| crystal | space group | case | functional | ionization potential [eV] |
|---|---|---|---|---|
| Hf$_2$Ru$_3$Sb$_2$ | R3m | (01$\bar{1}$2) surface plane, Ru termination above 2 Hf, from the bulk band edges | HSE | 3.76 |
| B20 RuGe | P2$_1$3 | (110) surface plane, Ge termination above RuGe, from the bulk band edges | r²SCAN | 5.03 |
| ZnIn$_2$SnSb$_4$ | I$\bar{4}$2m | (001) surface plane, half a layer of In termination above 2 Sb, from the bulk band edges | HSE | 4.45 |
| LaAgTiO$_4$ | P4/nmm | (100) surface plane, LaAgTiO$_4$ termination above LaAgTiO$_4$, from the bulk band edges | r²SCAN | 5.44 |